Simulation summary

baddeleyite-type HfO2, (In_{Hf}–Sc_{Hf}) defect complex, defect charge -1, electron spin 1/2, point symmetry ~C1 / r2SCAN on HSE06 geometries (remark: a lower, rearranged state exists) / total hafnium spin population: -0.02 electrons / total indium spin population: 0.00 electrons / total oxygen spin population: 1.03 electrons / total scandium spin population: -0.01 electrons